DFT results

CaCuSb (space group P63/mmc), substitutional strontium on the calcium site, 1/8 substitution; DFT-LDA; density of states within about 0.4 eV of the Fermi energy: 0.132 states/eV per atom
IrNi8 (space group I4/mmm), neutral hydrogen interstitial, simulation box of 27 atoms; r²SCAN; density of states within about 0.4 eV of the Fermi energy: 1.097 states/eV per atom; near-EF spin polarization: -67.20 %; net μ_spin per cell: 21.04 μ_B; largest atomic spin magnetic moment: 0.900 μ_B
HfZr6N7 (space group I4/mmm); HSE; enthalpy of formation: -1.84 eV atom⁻¹
BeZn3S4 (space group P-43m); DFT-LDA; enthalpy of formation: -0.97 eV atom⁻¹
(001) YGaF6 surface (space group Fm-3m), 16.2 Å thick; SevenNet-l3i5 (machine-learned potential); surface energy γ: 0.64 J m⁻²
Zr3CoSi3 (space group C2/m), substitutional tantalum on the zirconium site (7-fold site), 1/18 substitution; GGA-PBEsol; density of states within about 0.4 eV of the Fermi energy: 0.545 states/eV per atom
monoclinic BaBiO3 (space group C2/m); rSCAN (remark: doubtful: it includes the strain energy of another functional's geometry); enthalpy of formation: -2.04 eV atom⁻¹
Ba2LaRuO6 (space group P-1), substitutional manganese on the ruthenium site, 1/4 substitution; r²SCAN (remark: not the ground state); net μ_spin per cell: 11 μ_B; largest atomic spin magnetic moment: 2.698 μ_B
RbZnP (space group P63/mmc); PET-OMat-S (machine-learned potential); elastic tensor component C44: 12.57 GPa; Poisson's ratio νH in the Hill approximation: 0.232; polycrystalline longitudinal sound velocity: 4.165 km/s; speed of sound (shear waves, polycrystal): 2.459 km/s; ΘD (elastic): 270.4 K
NiGa5 (space group I4/mcm), Au substituting for Ni, 1 in 4; r²SCAN (remark: doubtful); density of states within about 0.4 eV of the Fermi energy: 0.209 states/eV per atom
(101) BaSr4Zn surface (space group P4/mmm), 11.6 Å thick; r²SCAN; surface energy γ: 0.48 J m⁻²
(100) Rb2AgCl7 surface (space group C2/m), 10.0 Å thick; DFT-LDA; theoretical minimum direct band gap: 0.643 eV
La2W3O12 (space group C2/c), substitutional cadmium on the lanthanum site, 1/4 substitution; GGA-PBEsol; net μ_spin per cell: 1 μ_B; largest atomic spin magnetic moment: 0.176 μ_B
alpha-SrSiO3 (space group C2/c), substitutional indium on the strontium site (site 2 of 2), 1/6 substitution; GGA-PBEsol; theoretical E_LUMO − E_HOMO: 0.258 eV
(010) Y4ZnGa3 surface (space group Imm2), 10.7 Å thick; HISS; theoretical band gap: 0.00 eV
(100) Ni5Ge surface (space group C2/m), 11.0 Å thick; r²SCAN; work function: 4.36 eV
(100) MgRh2Zn2 surface (space group P4/mbm), 6.9 Å thick; r²SCAN; theoretical band gap: 0.00 eV
MgZn5O6 (space group Pm), neutral fluorine interstitial, 24-atom supercell, elemental reference states; SevenNet-0 (machine-learned potential); formation enthalpy: -0.45 eV
SrAl2Te4 (space group Cccm), substitutional tin on the aluminum site, 1/8 substitution; PBEsol+D3(BJ); theoretical maximum gap around the Fermi energy: 0.521 eV; theoretical E_LUMO − E_HOMO: 0.000 eV
h-LiMnBO3; HSE (remark: not the ground state); theoretical maximum gap around the Fermi energy: 3.874 eV; theoretical E_LUMO − E_HOMO: 3.874 eV; largest atomic spin magnetic moment: 4.347 μ_B
Hf2S3Se (space group P21/m), neutral H interstitial, 24-atom cell; BEEF-vdW; theoretical maximum gap around the Fermi energy: 0.668 eV; theoretical E_LUMO − E_HOMO: 0.000 eV
Y2AgNi3Ge4 (space group C222), substitutional zinc on the germanium site (site 2 of 3), 1/12 substitution; GGA-PBEsol; density of states within about 0.4 eV of the Fermi energy: 0.496 states/eV per atom
C14 Be2W, neutral beryllium vacancy (site 2 of 2), 36-atom supercell, W-rich conditions; r²SCAN; formation enthalpy: 2.52 eV
ordered Cd0.5Hg0.5Te, (001) surface slab, approximately 12 Å thick, indexed in the ordered unit cell, with Se on the outermost Te sites; TASK; E_vac − E_CBM: 3.63 eV